Computed values

Formula & Symmetry & System & Method & Remark & Calculated bandgap [eV] \\
\hline
Sc$_{2}$IrCoGa$_{4}$ & Amm2, #38 & (001) in-plane biaxial strain of +2%, no out-of-plane cell relaxation & SCAN+rVV10 & - & 0.00 \\
LaAu$_{2}$Sn & R$\bar{3}$m, #166 & in the unit cell of UAu$_{2}$Sn & PBEsol & - & 0.00 \\
1T-silicon ditelluride & - & - & TPSS & - & 0.00 \\
In$_{2}$Ga$_{2}$B$_{4}$AsP$_{7}$ & P1, #1 & P1 configuration, 17% heteroatomic pairs & PBEsol0 & doubtful: a label or description may not fit the structure that was computed & 1.61 \\